First-principles data

TiSiN2O [Cm, no. 8] by PBE -> mean separation ⟨d⟩ between oxygen and its 2 closest neighbors 1.728 Å
Sr2HfZrS5O [Cm, no. 8] by LDA -> mean separation ⟨d⟩ between oxygen and its 2 closest neighbors 2.045 Å, mean separation ⟨d⟩ between sulfur and its 2 closest neighbors 2.491 Å
GeSiS2O2 [C2] by r2SCAN -> mean separation ⟨d⟩ between oxygen and its 2 closest neighbors 1.706 Å, mean separation ⟨d⟩ between sulfur and its 2 closest neighbors 2.157 Å
GeSiN2O [Cm] by PBE -> mean separation ⟨d⟩ between oxygen and its 2 closest neighbors 1.711 Å